Computed values

* reaction Rh(C2H4)2(Cp)* → Rh(C2H4)2* + (Cp)* on Rh(111) precovered with 5.1 O per nm², 1.57 nm² cell: r2SCAN+rVV10//rev-vdW-DF2 (remark: the same calculation in rev-vdW-DF2 missed its lab check on clean surfaces' barriers; the energy of spin polarization is rev-vdW-DF2's; any barrier to entering the layer is left out; only an estimate, as no saddle converged; the slab's lower magnetic state isn't used) E<sub>a</sub>,app (from the gas-phase reactant) -0.70 eV
* CH<sub>3</sub>CH<sub>2</sub>I* → CH<sub>2</sub>CH<sub>2</sub>I* + H* on Ir(111) already carrying 7.8 × 10¹⁴ CO/cm², 1.03 nm² cell: optB88-vdW//rev-vdW-DF2 (remark: the same calculation in rev-vdW-DF2 missed its lab check on clean surfaces' barriers; the barrier may be too high, as the path starts above the reactants' lowest state; the layer rearranges into a higher form than its reference, and a lower one may exist) E<sub>a</sub>,app (from the gas-phase reactant) 1.00 eV, transition-state destabilization relative to the clean surface, both energies referenced to the gas (positive = less stable) 1.90 eV
* HCOOH* → CHOH* + O* on Ru(0001) already carrying 2.9 × 10¹⁴ PF<sub>3</sub>/cm², 1.02 nm² cell: rev-vdW-DF2 (remark: this method missed its lab check on clean surfaces' barriers; any barrier to entering the layer is left out) E<sub>a</sub>,app (from the gas-phase reactant) -0.18 eV